DFT results

LAK run on ScGe₂SbTe₅ [P3m1] (remark: doubtful: it includes the strain energy of another functional's geometry) finished: formation enthalpy = -0.29 eV atom⁻¹
SevenNet-0 (machine-learned potential) run on MoTiC2 [P-3m1] finished: formation enthalpy = -0.38 eV atom⁻¹
BLYP run on Ba₂ZrTiO₆ [Fm3̄m] finished: formation enthalpy = -3.45 eV atom⁻¹
SCAN run on PbHg₃Se₂Te₂ [Pm] (remark: doubtful: it includes the strain energy of another functional's geometry) finished: formation enthalpy = -0.19 eV atom⁻¹
PBE run on Ba₂CaTi₃O₉ [P4/mmm] finished: formation enthalpy = -3.09 eV atom⁻¹
PBE run on Be₁₅Dy₆Mn₈ [R3m] finished: formation enthalpy = 0.00 eV atom⁻¹
r2SCAN+rVV10 run on indium monosulfide [P6₃/mmc], started as NiAs type finished: formation enthalpy = -0.57 eV atom⁻¹; vs observed: InS (Pnnm): formation enthalpy = -0.7157 eV/atom (298.15 K)
LDA run on Cd₂PbSnS₄ [Cmmm] finished: formation enthalpy = -0.54 eV atom⁻¹
PBEsol run on In3Ga4P2As5 [R3m] finished: formation enthalpy = -0.25 eV atom⁻¹
r2SCAN run on ZrNbB₄ [P6/mmm] finished: formation enthalpy = -0.92 eV atom⁻¹
LDA run on Fe3CoNi8 [P2/m] finished: formation enthalpy = -0.06 eV atom⁻¹
LDA run on MgZnGe2O4 [Cm] (remark: doubtful: it includes the strain energy of another functional's geometry) finished: formation enthalpy = -1.61 eV atom⁻¹